DFT results

1. Ge2Sb2Te5(0001) covered by SiS2(100): r²SCAN+rVV10 work of separation W_sep 0.14 J/m², shortest interatomic distance across the interface 3.75 Å, interfacial dipole -0.06 eV
2. TiN(001)/Si-terminated caesium chloride-type RuSi(111): r²SCAN+rVV10 work of separation W_sep 1.69 J/m², interfacial work of adhesion (bounded above by 2γ of the metal) 1.69 J/m², contact angle (CA) 93 degrees, vertical distance across the interface 1.77 Å
3. BiNbO4(010) covered by monoclinic MoO2(100): r²SCAN+rVV10 (remark: this method failed a lab check: work of separation) work of separation W_sep 1.28 J/m²
4. GeSe(100) covered by Pd13Te3(111): r²SCAN+rVV10 (remark: this method failed a lab check: work of separation) work of separation W_sep 1.83 J/m²
5. Li2CeN2(0001) covered by Zr(0001): r²SCAN+rVV10 (remark: this method failed a lab check: work of separation) work of separation W_sep 1.35 J/m²
6. Y4C5(110) covered by Lu(10-10): r²SCAN+rVV10 work of separation W_sep 2.11 J/m², shortest interatomic distance across the interface 2.28 Å, work function of Lu minus that of Y4C5 0.01 eV
7. SrO2(001) covered by monoclinic HfZrO4(001) [ferroelectric hafnia (100)]: r²SCAN+rVV10 work of separation W_sep 1.10 J/m², shortest interatomic distance across the interface 2.41 Å, interfacial dipole 1.36 eV
8. InNbO4(010) covered by MgTa2O6(101): r²SCAN+rVV10 work of separation W_sep 1.08 J/m², shortest interatomic distance across the interface 1.98 Å, interfacial dipole -0.57 eV
9. Ag(111) on OsO2(101) (rutile structure): r²SCAN+rVV10 work of separation W_sep 1.32 J/m², interfacial work of adhesion (bounded above by 2γ of the metal) 1.32 J/m², contact angle (CA) 86 degrees, vertical distance across the interface 2.02 Å
10. Li(110)/TaN(10−11) (ε-TaN type): r²SCAN+rVV10 (remark: this method failed its lab check) work of separation W_sep 2.27 J/m², interfacial work of adhesion (bounded above by 2γ of the metal) 1.10 J/m², contact angle (CA) 0 degrees
11. F-43m BeSe(110) on P42/mnm MnO2(100): r²SCAN+rVV10 work of separation W_sep 1.58 J/m², shortest interatomic distance across the interface 1.54 Å, interfacial dipole -1.20 eV
12. InPO4(010) covered by KAgO(110): r²SCAN+rVV10 work of separation W_sep 0.49 J/m², shortest interatomic distance across the interface 2.71 Å, interfacial dipole -2.40 eV
13. P4/mmm TiAl(001) on Pnma PtSi(011): r²SCAN+rVV10 work of separation W_sep 3.81 J/m², shortest interatomic distance across the interface 2.39 Å, work function of TiAl minus that of PtSi -0.30 eV
14. CuZn(110) on MgSiN2(010) (β-NaFeO2 structure): r²SCAN+rVV10 (remark: this method failed its lab check) work of separation W_sep 1.49 J/m², interfacial work of adhesion (bounded above by 2γ of the metal) 1.49 J/m², contact angle (CA) 94 degrees
15. P6/mmm VB2(10-11) on P63/m Si3N4(10-10): r²SCAN+rVV10 (remark: this method failed a lab check: work of separation) work of separation W_sep 2.96 J/m²
16. P4/mmm MnAl(201) on P-3m1 Ta2C(0001): r²SCAN+rVV10 work of separation W_sep 4.06 J/m², shortest interatomic distance across the interface 2.59 Å, work function of MnAl minus that of Ta2C -0.76 eV
17. HfN(100) covered by CuAl2(101): r²SCAN+rVV10 work of separation W_sep 1.90 J/m², shortest interatomic distance across the interface 2.23 Å, work function of CuAl2 minus that of HfN 2.50 eV
18. P42/mnm MgF2(110) on I-42m Cu2CdSnTe4(001): r²SCAN+rVV10 work of separation W_sep 0.31 J/m², shortest interatomic distance across the interface 2.28 Å, interfacial dipole -0.36 eV
19. SrS2(100) covered by CaCd2P2(10-11): r²SCAN+rVV10 work of separation W_sep 0.62 J/m², shortest interatomic distance across the interface 2.54 Å, interfacial dipole 0.07 eV
20. Bi2Sn2O7(110) covered by Ir2P(110): r²SCAN+rVV10 (remark: this method failed a lab check: work of separation) work of separation W_sep 1.13 J/m²
21. Pm-3m SrMg(110) on R-3 MnTiO3(10-14): r²SCAN+rVV10 (remark: this method failed a lab check: work of separation) work of separation W_sep 1.42 J/m²
22. ferroelectric orthorhombic HfO2(210) covered by PtCoO2(0001): r²SCAN+rVV10 (remark: this method failed a lab check: work of separation) work of separation W_sep 2.73 J/m²
23. Nb(110) covered by Zr2Ni(211): r²SCAN+rVV10 work of separation W_sep 3.99 J/m², shortest interatomic distance across the interface 2.48 Å, work function of Zr2Ni minus that of Nb -0.79 eV
24. In4Sn3O12(01-1) covered by SrMg2N2(0001): r²SCAN+rVV10 work of separation W_sep 2.14 J/m², shortest interatomic distance across the interface 1.89 Å, interfacial dipole -1.87 eV